## Co3Cu (space group R-3m, rhombohedral)
r2SCAN+rVV10 results
net magnetic moment: 1.36 μB per atom

## MnNi5, slab cut parallel to the (10-10) plane, approximately 7 Å in thickness, {11-20}-oriented in the parent hexagonal frame, platinum in place of the outermost nickel
HSE results
density of states within about 0.2 eV of the Fermi level: 0.301 states/eV per atom
spin polarisation near the Fermi level: -30.38 %
largest spin moment on one atom: 4.020 μB

## Ba2SrAlO (space group P4/mmm, tetragonal)
SevenNet-l3i5 (machine-learned potential) results
elastic constant C44: 17.90 GPa
Poisson's ratio (Hill average): 0.277
longitudinal speed of sound in a polycrystal: 3.487 km/s
transverse speed of sound in a polycrystal: 1.938 km/s
elastic Debye temperature: 202.4 K

## PbCdSn2Se4 (space group P-1, triclinic), neutral Se vacancy (V_Se) (next to 1 Cd, 2 Pb and 3 Sn), 32-atom cell, μ_i = μ_i(pure element)
HSE results
remark: doubtful: it includes the strain energy of another functional's geometry
formation energy: 1.92 eV

## Zr2Ti2VN5 (space group R-3m, rhombohedral)
HSE results
density of states within about 0.4 eV of the Fermi level: 0.376 states/eV per atom

## Rb2MoBr5I (space group I4mm, tetragonal), neutral Mo vacancy (V_Mo), 36-atom cell, μ_i = μ_i(pure element)
r2SCAN+rVV10 results
formation energy: 3.60 eV

## SrLaAu3 (001) surface (space group Cmcm, orthorhombic), 6.9 Å thick film
r²SCAN results
mean distance to the nearest neighbour: 2.943 Å
distance between the film's outermost nuclei: 4.695 Å
shortest distance between two atoms: 2.722 Å

## Mg2TaN3 (space group C2/c, monoclinic)
SevenNet-0 (machine-learned potential) results
volume: 12.6 Å³ per atom

## HfCo2Ga5 (100) surface (space group I4/mmm, tetragonal), 5.9 Å thick film
r²SCAN results
surface energy: 1.64 J/m²

## MgS2 (space group R-3m)
WC results
computed band gap: 0.88 eV

## CoAlSi (space group P2_1/m, monoclinic), Cu-for-Co substitution (Cu_Co), 1-in-12 replacement
HSE results
density of states within about 0.4 eV of the Fermi level: 0.322 states/eV per atom

## SrGeN2 (110) surface (space group I-42d, tetragonal), 8.0 Å thick film
DFT-LDA results
remark: doubtful: it includes the strain energy of another functional's geometry
surface energy: 1.32 J/m²

## BaPd3Ga4 (space group P4/mmm, tetragonal), neutral Ba vacancy (V_Ba), 32 atoms per supercell
r²SCAN results
density of states within about 0.4 eV of the Fermi level: 0.442 states/eV per atom

## Ni3Au2CuSn6 (space group P-3m1, trigonal), neutral Ni vacancy (V_Ni) (next to 2 Au and 6 Sn), 36-atom cell, μ_i = μ_i(pure element)
PET-OMat-S (machine-learned potential) results
formation energy: 0.56 eV

## PtPd (space group P-6m2, hexagonal), neutral Pt vacancy (V_Pt), 36-site supercell, μ_Pt at the Pt-rich limit
PET-OMAD-S (machine-learned potential) results
formation energy: 1.56 eV

## Hg2GeSiP4 (space group I-4, tetragonal)
HSE results
density: 5.989 g/cm³
mean distance to the nearest neighbour: 2.340 Å
lattice constant a: 5.683 Å
lattice constant c: 10.75 Å
mean distance from Hg to its 4 nearest neighbours: 2.552 Å